crystal; symmetry; case; theory; remark; result
Y3Cu3Zn8; #71; -; DFT-r2SCAN; -; "interband ε2 (3 eV) 8.6; interband ε2 (5 eV) 7.5"
Rb3IBrF; #12; -; r2SCAN+rVV10; -; "energy above hull 63 meV/atom; cohesive energy 3.19 eV/atom; density 3.53 g/cm³; formation energy with spin-orbit coupling -2.137 eV/atom"
Sr2Ru2Ga2C; C2/m; -; DFT-r2SCAN; metallic, and in good metals electrons carry most of the heat; "bulk over shear modulus 1.49; longitudinal sound speed 3.90 km/s; transverse sound speed 2.32 km/s; mean sound speed 2.57 km/s; Debye temperature 278 K; minimum lattice thermal conductivity 0.63 W/(m K)"
Zn11Sn; I41/amd; -; DFT-r2SCAN; -; "permittivity at 633 nm (ε1) -43; permittivity at 633 nm (ε2) 37"
K2Ce2MnSe6; #12; -; r2SCAN+rVV10; -; formation energy -1.6 eV/atom
MnFeZn; #107; -; DFT-r2SCAN; -; "resistivity times mean free path along worst axis 14.5 ×10⁻¹⁶ Ω m²; spin polarisation of current 63 %"
Mg3Ni20P6; #225; -; DFT-r2SCAN; -; "permittivity at 633 nm (ε1) -5.4; permittivity at 633 nm (ε2) 15"
BeB12C2; #166; -; DFT-r2SCAN; -; "nearest neighbours (B–C) 1.56 Å; nearest neighbours (Be–C) 1.66 Å; nearest neighbours (B–B) 1.73 Å"
LaGaO3; #140; -; DFT-r2SCAN; -; "electrons per atom (filled shells, Ga 4p) 0.7; band centre from the valence band top (filled shells, Ga 4p) -3.58 eV; electrons per atom (filled shells, O 2p) 4.9; band centre from the valence band top (filled shells, O 2p) -1.87 eV"
Y8Cu7MgO20; P1; -; r2SCAN+U; -; volume 13 Å³/atom
La6RhZn2; #189; -; DFT-r2SCAN; -; "log moment slope with log volume 10.2; hydrostatic bulk modulus 34.0 GPa"
V3Te4; #12; -; DFT-r2SCAN; -; "plasma frequency 1.69 eV; rms Fermi velocity 2.06 ×10⁵ m/s; resistivity times mean free path 40.3 ×10⁻¹⁶ Ω m²; lowest plasma frequency 1.36 eV; highest plasma frequency 2.00 eV; resistivity times mean free path along best axis 26.7 ×10⁻¹⁶ Ω m²"
K2PuOs3O12; #5; 189Os Mössbauer spectroscopy; DFT-r2SCAN; -; mean isomer shift against a source of ¹⁸⁹Ir -0.66 mm/s
SnP3O9; #188; -; r2SCAN shifted to the HSE06 gap; -; "refractive index at 589 nm (across c) 1.65; refractive index at 589 nm (along c) 0.00"
Cu2NpIrO8; #65; -; DFT-r2SCAN; -; "nearest neighbours (Ir–O) 1.88 Å; nearest neighbours (Cu–O) 1.95 Å; nearest neighbours (Np–O) 1.95 Å"
Mg2Pt4CuSi3; #115; -; DFT-r2SCAN; -; states at the Fermi level 0.30 per eV per atom